DFT results

TiGeN$_2$O (space group Cm) / r²SCAN / shortest distance from O to its first shell of neighbours: 1.760 Å / longest distance from O to its first shell of neighbours: 1.818 Å